DFT results

Q: What does r2SCAN give for orthorhombic CrCoNiRh [Pmmm]?
A: The Drude plasma frequency is 4.72 eV, the rms band velocity at the Fermi level is 3.93 ×10⁵ m/s, the λ × ρ0 is 9.53 ×10⁻¹⁶ Ω m², the min. plasma freq. is 4.55 eV, the maximum plasma frequency is 5.02 eV and the product of resistivity and electron mean free path along the most favourable axis is 8.84 ×10⁻¹⁶ Ω m².

Task: estimate the r2SCAN result for monoclinic Mg2ZnAl [Cm].
Answer: C_abs/V of a small sphere in water (400–700 nm) 5.0 μm²/μm³ and C_abs/V of a small sphere in water (700–1350 nm) 1.4 μm²/μm³

Task: estimate the r2SCAN result for Ti2RhGa2 [P4/mbm].
Answer: Fermi-level density of states 0.69 per eV per atom

Task: estimate the r2SCAN+rVV10 result for NaCa2LaSe4 [P2/m].
Answer: energy above hull (E_hull) 21 meV atom⁻¹, cohesive energy Ec 4.73 eV/atom and density 4.33 g cm⁻³